Calculated properties

| Compound | Symmetry | Theory | Remark | Formation energy [eV/atom] | experiment |
|---|---|---|---|---|---|
| Mo2N | P-31m | DFT (r2SCAN) | - | -0.32 | Mo2N (phase not stated): formation enthalpy -19.5 kcal/mol (298.15 K, combustion calorimetry) |
| Pd4Tl3 | R-3 | DFT (PBEsol) | - | -0.18 | - |
| VNbCo6 | P-6m2 | DFT (PBEsol) | - | -0.17 | - |
| Zr12Al5GaN6 | P-62m | PET-OMat-S (machine-learned potential) | - | -1.14 | - |
| Rh3CuAl2 | P3m1 | hybrid DFT (HSE06) | - | -0.52 | - |
| HgMg6Te7 | I-4m2 | DFT (r2SCAN) | - | -0.93 | - |
| AgIn5 | I4/mcm | DFT (PBEsol) | - | 0.00 | - |
| Ni2CuSn4 | R-3m | DFT (PBEsol) | - | -0.21 | - |
| BaPdSn2 | Pnma | PET-OMAD-S (machine-learned potential) | - | -0.65 | - |
| TiO | P-62m | mBEEF | - | -2.72 | TiO (phase not stated): formation enthalpy -542.7 kJ/mol (298.15 K) |
| CoCu3Al4 | P4/mmm | rMS-RPBEl | doubtful: it includes the strain energy of another functional's geometry | -0.33 | - |
| In7GaSb5As3 | P3m1 | SOGGA | - | -0.03 | - |
| TiNb3SSe7 | P3m1 | rVV10 | - | -0.90 | - |
| GeSe3 | P21/m | MS2 | doubtful: it includes the strain energy of another functional's geometry | -0.01 | - |
| LuOH | F-43m | PBEsol+D3(BJ) | - | -2.35 | - |
| YPdAl5 | P4/mmm | DFT (LDA) | doubtful: it includes the strain energy of another functional's geometry | -0.55 | - |
| AgGaTe2 | F-43m | DFT (PBEsol) | - | -0.13 | AgGaTe2 (I-42d): formation enthalpy -119.6 kJ/mol (298 K, EMF) |
| In5P4Sb | R3m | DFT (PBEsol) | - | -0.14 | - |
| Ba3As2Bi | P-62m | PET-OMat-S+D3(BJ) (machine-learned potential) | - | -0.92 | - |
| NbVPt2 | P4/mmm | DFT (PBEsol) | - | -0.61 | - |
| MoCu8 | I4/mmm | DFT (r2SCAN) | doubtful: it includes the strain energy of another functional's geometry | 0.17 | - |
| K4F3Br | Pmmm | SevenNet-l3i5 (machine-learned potential) | - | -2.46 | - |
| HfFeSb | P63mc | SevenNet-0 (machine-learned potential) | - | -0.42 | - |
| Pb2ZrHfO6 | P4mm | DFT (r2SCAN) | - | -2.83 | - |